| Formula | Symmetry | Method | Bulk modulus B [GPa] |
|---|---|---|---|
| K11Zr24N36 | P-31m | r²SCAN | 132 |
| LiNbTeO6 | R3 | r²SCAN | 121 |
| KNb5O8 | P4/m | r²SCAN | 183 |
| KFeGe2SiO8 | P-1 | r²SCAN+U | 49 |
| CdSiN2 | Pna21 | r²SCAN+rVV10 | 195 |
| Na2Co5O10 | P21/m | r²SCAN+U+rVV10 | 90 |
| Na3ScBr6 | P21/c | r²SCAN+rVV10 | 23 |
| Li4GaAl3O8 | R-3m | r²SCAN | 165 |